Simulation summary

Compound  System  Method  Remark  Result
the aqueous cleavage of the Si-O bond of Si(NH2)3-OSiH3 (a cluster model of silicon oxynitride) by H2PO4⁻  3 further explicit waters, etchant at 1 mol/L, associative path  ωB97M-V/SMD//B3LYP-D4  this method missed its lab check; probably overstates the barrier, as another protonated group would leave first  gas-phase electronic term ΔE‡_gas of the Gibbs energy of activation at 25 °C 90.8 kJ/mol; implicit solvation term in ΔG‡ (25 °C) 24.5 kJ/mol; ΔZPE‡ at 25 °C -13.9 kJ/mol; ΔH‡_thermal (25 °C, excl. ZPE) 1.1 kJ/mol; activation entropy term −TΔS‡ at 25 °C -4.2 kJ/mol
aqueous cleavage of the Si-N bond of Si(OSi(OH)3)(OH)2-NHSiH3 (a cluster model of nitride with silica on it) by H3PO4 with H3O⁺  3 further explicit waters, etchant at 1 mol/L, its parts already together, associative path  ωB97M-V/SMD//B3LYP-D4  this method missed its lab check; ωB97M-V's Si-N barriers are far below those from measured etch rates  gas-phase electronic term ΔE‡_gas of the Gibbs energy of activation at 25 °C -123.4 kJ/mol; implicit solvation term in ΔG‡ (25 °C) 48.7 kJ/mol; ΔZPE‡ at 25 °C 30.8 kJ/mol; ΔH‡_thermal (25 °C, excl. ZPE) -9.1 kJ/mol; activation entropy term −TΔS‡ at 25 °C 79.1 kJ/mol
the aqueous cleavage of the In-As bond of In(OH)2(H2O)-AsH2 (a cluster model of InAs) by acetic acid  3 further explicit waters, etchant at 1 mol/L, a path on which the metal first binds the new group  ωB97M-V/SMD//B3LYP-D4  this method missed its lab check; the metal has fewer neighbors than in many solids, so may react far more easily than its film; the metal may hold too few waters; ωB97M-V's barriers on metals are below measured ones  gas-phase electronic term ΔE‡_gas of the Gibbs energy of activation at 25 °C 152.8 kJ/mol; implicit solvation term in ΔG‡ (25 °C) -33.1 kJ/mol; ΔZPE‡ at 25 °C -16.2 kJ/mol; ΔH‡_thermal (25 °C, excl. ZPE) -1.0 kJ/mol; activation entropy term −TΔS‡ at 25 °C 1.7 kJ/mol
the aqueous cleavage of the Si-O bond of SiH(GeH3)2-OH (a cluster model of SiGe) by water  3 further explicit waters, in pure water, associative path  ωB97M-V/SMD//B3LYP-D4  this method missed its lab check  gas-phase electronic term ΔE‡_gas of the Gibbs energy of activation at 25 °C 68.7 kJ/mol; implicit solvation term in ΔG‡ (25 °C) -30.9 kJ/mol; ΔZPE‡ at 25 °C 5.8 kJ/mol; ΔH‡_thermal (25 °C, excl. ZPE) -1.5 kJ/mol; activation entropy term −TΔS‡ at 25 °C 47.9 kJ/mol
aqueous-phase Si–N bond cleavage of Si(OSiH$_{3}$)$_{2}$(NH$_{2}$)–NHSiH$_{3}$ (silicon oxynitride cluster) by HF alongside H$_{3}$PO$_{4}$  3 further explicit waters, etchant at 1 mol/L, its parts already together, associative path  ωB97M-V/SMD//B3LYP-D4  this method missed its lab check; probably overstates the barrier, as another protonated group would leave first; ωB97M-V's Si-N barriers are far below those from measured etch rates  gas-phase electronic term ΔE‡_gas of the Gibbs energy of activation at 25 °C 196.3 kJ/mol; implicit solvation term in ΔG‡ (25 °C) -114.7 kJ/mol; ΔZPE‡ at 25 °C -4.7 kJ/mol; ΔH‡_thermal (25 °C, excl. ZPE) 3.1 kJ/mol; activation entropy term −TΔS‡ at 25 °C -8.8 kJ/mol
acidic In–As hydrolysis (cluster: In(OH)$_{2}$(H$_{2}$O)-AsH$_{2}$, model for: InAs, etchant: aq. H$_{3}$O⁺)  3 further explicit waters, etchant at 1 mol/L, hydrolysis  ωB97M-V/SMD//B3LYP-D4  this method missed its lab check; the metal has fewer neighbors than in many solids, so may react far more easily than its film; the metal may hold too few waters; ωB97M-V's barriers on metals are below measured ones  gas-phase electronic term ΔE‡_gas of the Gibbs energy of activation at 25 °C 158.2 kJ/mol; implicit solvation term in ΔG‡ (25 °C) -39.3 kJ/mol; ΔH‡_thermal (25 °C, excl. ZPE) -1.0 kJ/mol; activation entropy term −TΔS‡ at 25 °C 1.9 kJ/mol
oxidation of the Si–Ge bond in Si(OH)$_{3}$-GeH$_{3}$ (a cluster model of SiGe) by aqueous H$_{2}$O$_{2}$ in the presence of F⁻  3 further explicit waters, etchant at 1 mol/L, its parts already together, multistep oxidation  ωB97M-V/SMD//B3LYP-D4  this method missed its lab check; ωB97M-V's barriers for Ge and SiGe are far above those from measured etch rates  gas-phase electronic term ΔE‡_gas of the Gibbs energy of activation at 25 °C 85.8 kJ/mol; implicit solvation term in ΔG‡ (25 °C) -28.2 kJ/mol; ΔZPE‡ at 25 °C -7.6 kJ/mol; ΔH‡_thermal (25 °C, excl. ZPE) 2.1 kJ/mol; activation entropy term −TΔS‡ at 25 °C -2.8 kJ/mol
reaction Ge(OH)$_{3}$-OH + H2O (Ge–O cleavage, aq)  3 further explicit waters, in pure water, associative path  ωB97M-V/SMD//B3LYP-D4  this method missed its lab check  gas-phase electronic term ΔE‡_gas of the Gibbs energy of activation at 25 °C -7.7 kJ/mol; implicit solvation term in ΔG‡ (25 °C) 7.2 kJ/mol; ΔZPE‡ at 25 °C 12.3 kJ/mol; ΔH‡_thermal (25 °C, excl. ZPE) -5.3 kJ/mol; activation entropy term −TΔS‡ at 25 °C 55.0 kJ/mol
W-O bond breaking by H$_{3}$PO$_{4}$(aq) in WO$_{3}$ modeled as a WO$_{2}$(OH)-OWO$_{2}$OH cluster  no further explicit waters, etchant at 1 mol/L, a path on which the metal first binds the new group  ωB97M-V/SMD//B3LYP-D4  this method missed its lab check; rough, as its top isn't a saddle; the metal has fewer neighbors than in many solids, so may react far more easily than its film; the metal may hold too few waters; ωB97M-V's barriers on metals are below measured ones; forms with a further bridge, which can be much lower, were left out  gas-phase electronic term ΔE‡_gas of the Gibbs energy of activation at 25 °C 51.1 kJ/mol; implicit solvation term in ΔG‡ (25 °C) -16.2 kJ/mol; ΔZPE‡ at 25 °C -3.1 kJ/mol; ΔH‡_thermal (25 °C, excl. ZPE) -0.4 kJ/mol; activation entropy term −TΔS‡ at 25 °C 0.4 kJ/mol
the aqueous cleavage of the Ta-N bond of TaO(OH)2-NHTaO(OH)2 (a cluster model of the oxidised surface of a nitride of Ta) by HF  3 further explicit waters, etchant at 1 mol/L, a path on which the metal first binds the new group  ωB97M-V/SMD//B3LYP-D4  this method missed its lab check; the metal has fewer neighbors than in many solids, so may react far more easily than its film; the metal may hold too few waters; ωB97M-V's barriers on metals are below measured ones; forms with a further bridge, which can be much lower, were left out  gas-phase electronic term ΔE‡_gas of the Gibbs energy of activation at 25 °C 126.4 kJ/mol; implicit solvation term in ΔG‡ (25 °C) -76.1 kJ/mol; ΔZPE‡ at 25 °C 2.2 kJ/mol; ΔH‡_thermal (25 °C, excl. ZPE) -1.1 kJ/mol; activation entropy term −TΔS‡ at 25 °C 0.3 kJ/mol
the aqueous cleavage of the Zn-S bond of Zn(OH)(H2O)2-SH (a cluster model of ZnS) by HF  3 further explicit waters, etchant at 1 mol/L, a path on which the metal first binds the new group  ωB97M-V/SMD//B3LYP-D4  this method missed its lab check; the metal has fewer neighbors than in many solids, so may react far more easily than its film; the metal may hold too few waters; ωB97M-V's barriers on metals are below measured ones  gas-phase electronic term ΔE‡_gas of the Gibbs energy of activation at 25 °C 72.5 kJ/mol; implicit solvation term in ΔG‡ (25 °C) -10.7 kJ/mol; ΔZPE‡ at 25 °C -0.3 kJ/mol; ΔH‡_thermal (25 °C, excl. ZPE) -3.4 kJ/mol; activation entropy term −TΔS‡ at 25 °C 8.2 kJ/mol
the aqueous cleavage of the Hf-O bond of Hf(OH)3-OAl(OH)2(H2O) (a cluster model of doped or mixed HfO2) by HCl  3 further explicit waters, etchant at 1 mol/L, its parts already together, direct path with no adduct  ωB97M-V/SMD//B3LYP-D4  this method missed its lab check; the metal has fewer neighbors than in many solids, so may react far more easily than its film; the metal may hold too few waters; ωB97M-V's barriers on metals are below measured ones; forms with a further bridge, which can be much lower, were left out  gas-phase electronic term ΔE‡_gas of the Gibbs energy of activation at 25 °C 21.1 kJ/mol; implicit solvation term in ΔG‡ (25 °C) 18.6 kJ/mol; ΔZPE‡ at 25 °C 4.2 kJ/mol; ΔH‡_thermal (25 °C, excl. ZPE) -5.9 kJ/mol; activation entropy term −TΔS‡ at 25 °C 13.7 kJ/mol